{"formula": "the gas-phase ligand exchange InF3 + AlI3 → InF2I + AlFI2", "xc": "ωB97X-D3(BJ)", "interatomic distance R(In-I) of the newly created bond in the first product [angstrom]": 2.56, "Mayer bond order of the new In-I bond in the first product": 1.17, "q_Hirshfeld(In) in product 1 [e]": 0.76, "Al–F internuclear separation for the new bond in the second-listed product [angstrom]": 1.64, "Al–F Mayer bond order in the second product (new bond)": 1.14, "Hirshfeld (stockholder) charge on the second product's Al atom [e]": 0.50}